When cubic Hf3CrN4 (hafnium chromium nitride) in Pm-3m, No. 221 is calculated with DFT (PBEsol), the mass density is 12.16 g/cm^3, the avg. NN distance r_NN is 2.223 Å, the unit-cell parameter a is 4.446 Å and the mean distance between the chromium site and the 6 closest atoms is 2.223 Å. We ran DFT (PBEsol) on CaHgBr3 in R3c and found that its mass density is 5.028 g/cm^3, its avg. NN distance r_NN is 2.915 Å, its unit-cell parameter a is 7.351 Å, its cell length c is 20.34 Å and its average first-shell bond length around the Br site is 2.902 Å.